Simulation summary

PBEsol gives the monoclinic NaTmS2O8 (010) surface (P2_1/m, #11) (d_slab = 3.4 Å) a net magnetization of 0.17 Bohr magnetons per atom.

PBEsol gives the tetragonal CaFe2Si2 (101) surface (I4/mmm, #139) (d_slab = 7.2 Å) a net magnetization of 0.47 Bohr magnetons per atom.

LDA predicts that the tetragonal RhNiCu4 (110) surface (P4/mmm, #123) (d_slab = 3.6 Å) has a net magnetization of 0.12 Bohr magnetons per atom.

PBEsol predicts that the orthorhombic CrPdAs (001) surface (Pnma, #62) (d_slab = 3.8 Å) has a net magnetization of 1.17 Bohr magnetons per atom.

N12 gives triclinic Co8Al3Si5 (P1, #1) a net magnetization of 0.17 Bohr magnetons per atom.

HSE06 gives the monoclinic Cr2AgS4 (001) surface (C2/m, #12) (d_slab = 10.5 Å) a net magnetization of 0.43 Bohr magnetons per atom.

PBEsol predicts that the orthorhombic Cr4Ni (010) surface (Fmmm, #69) (d_slab = 5.8 Å) (remark: doubtful) has a net magnetization of 0.04 Bohr magnetons per atom.

optB88-vdW gives a thin film exposing the (111) face of VPd3 (roughly 11 angstroms thick) a net magnetization of 0.28 Bohr magnetons per atom.

HSE06 gives orthorhombic Ni5Hg (Cmmm, #65) (remark: doubtful: the cell isn't fully relaxed) a net magnetization of 0.77 Bohr magnetons per atom.

BLYP predicts that the cubic RhCo3 (311) surface (Pm-3m, #221) (d_slab = 4.3 Å) has a net magnetization of 1.61 Bohr magnetons per atom.

LDA gives the cubic TiVCoAl (110) surface (F-43m, #216) (d_slab = 6.3 Å) a net magnetization of 0.49 Bohr magnetons per atom.

HISS predicts that the (100) surface of Ni4ZnO5 (C2/m) (4.3 Å film) (remark: not the ground state) has a net magnetization of 0.40 Bohr magnetons per atom.

RS-DDH predicts that BaSrMn2F12 (R-3m) has a net magnetization of 0.38 Bohr magnetons per atom.

r2SCAN predicts that a (110) film of V2Ga (about 11 Å thick) has a net magnetization of 0.36 Bohr magnetons per atom.

r2SCAN gives NaMnCl3 (R-3) a net magnetization of 1.00 Bohr magnetons per atom.

HSE06 gives the tetragonal Mn2FeB2 (101) surface (P4/mbm, #127) (d_slab = 6.4 Å) a net magnetization of 1.63 Bohr magnetons per atom.

r2SCAN gives orthorhombic CrOCl (Pmmn, #59) a net magnetization of 1.00 Bohr magnetons per atom.

r2SCAN predicts that the tetragonal Co2Cu5 (110) surface (I4/mmm, #139) (d_slab = 8.8 Å) has a net magnetization of 0.52 Bohr magnetons per atom.

r2SCAN gives a thin film exposing the (100) face of BaTiNiAs2 (approx. thickness 12 Å, Ta instead of the outermost Ti) a net magnetization of 0.12 Bohr magnetons per atom.

vdW-DF-cx predicts that the orthorhombic HfCrP (001) surface (Pnma, #62) (d_slab = 11.2 Å) has a net magnetization of 0.08 Bohr magnetons per atom.

HSE06 predicts that the (001) surface of ScMnGe (I4/mmm) (6.7 Å film) (remark: doubtful: the cells may be in different spin or electronic states, so their differences needn't come from the stated change) has a net magnetization of 1.03 Bohr magnetons per atom.

HSE06 predicts that the tetragonal GdMn2Si2 (100) surface (I4/mmm, #139) (d_slab = 5.8 Å) has a net magnetization of 2.93 Bohr magnetons per atom.

HISS gives hexagonal Ti2NiAl3 (P6_3/mmc, #194) (remark: doubtful) a net magnetization of 0.51 Bohr magnetons per atom.

r2SCAN predicts that a thin film exposing the (110) face of Mn2FeGe (approx. thickness 8 Å, Re instead of the outermost Mn) has a net magnetization of 1.06 Bohr magnetons per atom.